[r²SCAN] CuInSeS (space group I2_12_12_1): distance to the next valence band = 0.01 eV